Simulation summary

- GeSi2As3 (Cm): TASK calculated min. direct gap minus E_g (TASK mGGA) 0.29 eV
- In2Se3 (Cmc21): TASK calculated min. direct gap minus E_g (TASK mGGA) 0.40 eV
- 2H-LiNbSe2: TASK calculated min. direct gap minus E_g (TASK mGGA) 0.57 eV
- GaAsO4 (gallium orthoarsenate) (Cmmm): TASK calculated min. direct gap minus E_g (TASK mGGA) 0.00 eV
- AgGaSi2P4 (I-4): TASK calculated min. direct gap minus E_g (TASK mGGA) 0.02 eV
- AgInS2 (AIS) (P4_12_12): TASK calculated min. direct gap minus E_g (TASK mGGA) 0.00 eV
- GaAlGeSiAs2 (P6_3mc): TASK calculated min. direct gap minus E_g (TASK mGGA) 0.26 eV
- Li6Ca2SnS6 (R-3): TASK calculated min. direct gap minus E_g (TASK mGGA) 0.09 eV
- CaTe (P63/mmc): TASK calculated min. direct gap minus E_g (TASK mGGA) 0.66 eV
- SiP (silicon phosphide) (P-3c1): TASK calculated min. direct gap minus E_g (TASK mGGA) 0.19 eV
- InSe3 (P1): TASK calculated min. direct gap minus E_g (TASK mGGA) 0.08 eV
- zinc-blende SnSi: TASK calculated min. direct gap minus E_g (TASK mGGA) 0.36 eV
- ScSbO3 (Pnma): TASK calculated min. direct gap minus E_g (TASK mGGA) 0.21 eV
- Ge4SeS3 (P-1): TASK calculated min. direct gap minus E_g (TASK mGGA) 0.00 eV
- PtSnS4 (P2/m): TASK calculated min. direct gap minus E_g (TASK mGGA) 0.35 eV
- KSc2InS4 (P2/m): TASK calculated min. direct gap minus E_g (TASK mGGA) 0.11 eV